Calculated properties

## bare Si(100), with buckled dimers (p(2×2)) versus methylated amorphous SiO2 (a model of SiOCH), with 2.8 Si-CH3 and 1.4 OH per nm², initial uptake of B2H6 with no inhibitor, at 10 Pa precursor
transition-state theory on r2SCAN+rVV10 (no better than guessing on published processes) results
remark: this method missed its lab check on sticking probabilities; first steps on ideal surfaces, not a film's selectivity; one patch of a glass that a learned potential made; the slab may have a lower form; this approach missed its lab check on selectivity; uptake on bare Si may be too low
log10 R_uptake(bare Si) − log10 R_uptake(SiOCH) at 400 °C: 7.0